Calculated properties

We ran HSE on Y₃Ta₂N₅O₂ [No. 139] and found that its calculated electronic band gap is 1.26 eV. We ran LDA+SOC on Cu₃Ni [No. 123] and found that its calculated electronic band gap is 0.00 eV. As measured, Cu0.75Ni0.25 (alloy, Fm-3m) has a band gap of 0 eV (metallic, no gap). When Ta₂Ni [No. 139] (lattice parameters set to Ta₂Pt values) is calculated with HSE, the calculated electronic band gap is 0.00 eV. As measured, unstrained Ta2Ni (C16, I4/mcm) has a band gap of 0 eV (a metal, no gap). When Cr7Ni [Im-3m] is calculated with PBEsol+DMFT, the largest screened d-shell local moment in the paramagnetic phase is 0.319 μ_B, the instantaneous d-shell moment (maximum over sites) is 2.006 μ_B and the quasiparticle mass renormalization is 1.327. We ran GGA-PBEsol on RbNaAg₂Se₂ [No. 12] and found that its relative permittivity ε_r (electronic contribution, averaged over directions) is 4.555 and its static refractive index n(0) averaged over directions is 2.134. When α-Ti [No. 194] is calculated with LDA (remark: doubtful: the average over energy may be far from the value at the Fermi level itself, and can even change the other way), the mean density of states in a window of roughly ±0.2 eV centred on E_F is 1.219 states/eV per atom. When TaTe₂ [No. 160] (at a pressure of 6 GPa) is calculated with HSE06+D3(BJ), the mean density of states in a window of roughly ±0.2 eV centred on E_F is 0.613 states/eV per atom and the Fermi-surface average of v_F is 3.861 10⁵ m/s. When Ti₆CuRhPt₄ [No. 65] is calculated with r²SCAN, the ρ_calc is 11.40 g cm⁻³ and the mean nearest-neighbour distance is 2.721 angstrom. When Ti₃Nb₃Pt₂ [No. 25] is calculated with PET-OMat-S (machine-learned potential), the V/N is 16.8 Å3/atom. We ran HISS on C₁₀H₈FNO₂S [No. 2] and found that its calculated minimum vertical band gap is 5.629 eV. When Cs₂TlCl₅ [No. 107] (-1.5% strain applied along the [110] axis) is calculated with LAK, the electron band mass is 0.63 m_e. We ran r²SCANh on SnPt₂S₄Se₂ [No. 156] (+0.75% equibiaxial strain in (0001)) and found that its calculated minimum vertical band gap is 1.613 eV. We ran LDA on HfTi3C4 [Pmmm] and found that its mean density of states in a window of roughly ±0.2 eV centred on E_F is 0.291 states/eV per atom. We ran PET-OMAD-S (machine-learned potential) on Cd₄ZnSTeSe₃ [No. 5] (+2.4% strain applied along the [010] axis) and found that its strain energy is 1.321 meV/atom and its uniaxial stress σ (positive in tension) is 0.673 GPa. We ran LDA on VPt₄Se₈Te₂ [No. 156] and found that its calculated electronic band gap is 0.00 eV. We ran HSE on NaTbO₂ [No. 141] and found that its calculated electronic band gap is 4.58 eV.